Simulation summary

According to r²SCAN, the Cᵢ defect in cubic ceria (remark: the spin is unsure; a lower state may be missing; this charge state isn't settled) has a C local moment for q = +3 (PAW sphere) of 0.04 Bohr magnetons.
According to r²SCAN, the C_{F} defect in rutile magnesium fluoride (remark: the spin is unsure; this charge state isn't settled) has a C local moment for q = +2 (PAW sphere) of 0.48 Bohr magnetons, a C local moment for q = +1 (PAW sphere) of 0.93 Bohr magnetons, a C local moment for q = 0 (PAW sphere) of 1.32 Bohr magnetons, a C local moment for q = -1 (PAW sphere) of 0.79 Bohr magnetons and a C local moment for q = -2 (PAW sphere) of 0.38 Bohr magnetons.
At the r²SCAN level, the C_{O} defect in baddeleyite-type hafnium oxide (on the 4e site with 3 Hf + 1 O neighbours at a mean 2.19 Å) (remark: the spin is unsure; this charge state isn't settled) shows a C local moment for q = +3 (PAW sphere) of 0.32 Bohr magnetons, a C local moment for q = +1 (PAW sphere) of 0.35 Bohr magnetons, a C local moment for q = 0 (PAW sphere) of 0.74 Bohr magnetons and a C local moment for q = -1 (PAW sphere) of 0.33 Bohr magnetons.
According to r²SCAN, the Cᵢ defect in alpha-tellurium dioxide (space group P4₁2₁2) (remark: the spin is unsure; a lower state may be missing; this charge state isn't settled) has a C local moment for q = -1 (PAW sphere) of 0.26 Bohr magnetons.
According to r²SCAN, interstitial C in HfZrO4 (space group P21) (an ordered alloy) (remark: the spin is unsure; a lower state may be missing) has a C local moment for q = +1 (PAW sphere) of 0.32 Bohr magnetons and a C local moment for q = -1 (PAW sphere) of 0.37 Bohr magnetons.
At the r²SCAN level, the C_{N} defect in ScAl₇N₈ (space group Cm) (an ordered alloy, on the 4b site with 3 Al + 1 Sc neighbours at a mean 1.91 Å) (remark: the spin is unsure) shows a C local moment for q = 0 (PAW sphere) of 0.38 Bohr magnetons.
According to r²SCAN+rVV10, interstitial C in α-GeSe (space group Pnma) (remark: the spin is unsure; a lower state may be missing) has a C local moment for q = -1 (PAW sphere) of 0.08 Bohr magnetons.
According to r²SCAN, the Cᵢ defect in YAG (YAG) (space group Ia3̄d) (remark: the spin is unsure; a lower state may be missing) has a C local moment for q = -1 (PAW sphere) of 0.30 Bohr magnetons.